First-principles data

Q: What does r²SCAN+rVV10 give for a single Mg adatom at an A-type step on Mg(0001) (remark: this method missed its lab check on barriers; the saddle is unconfirmed)?
A: The ES barrier for descent by hopping, E_saddle(step) − E_saddle(terrace) is 0.139 eV and the step-edge (Ehrlich–Schwoebel) barrier for interlayer exchange, descent saddle minus terrace saddle is -0.014 eV.